Computed values

octafluorocyclobutane adsorbed on bare bixbyite In2O3(111), adsorbed as the whole molecule, 0.56 per square nanometre by r2SCAN+rVV10 → minimum nonbonded F(ads)···In(surf) distance 2.83 Å, largest adsorption-induced change in C-F bond length 0.016 Å
SiF4 on clean InP(110), adsorbed as the whole molecule, 0.68 per square nanometre by r2SCAN+rVV10 → minimum nonbonded F(ads)···In(surf) distance 2.83 Å, largest adsorption-induced change in Si-F bond length 0.013 Å